First-principles data

Compound; Space group; Theory; Average Bader volume of Zn [Å^3]; Average Bader volume of In [Å^3]; Average Bader volume of Ga [Å^3]
monoclinic Zn4In2Ga5; #12; r2SCAN meta-GGA; 16.2; 23.6; 19.3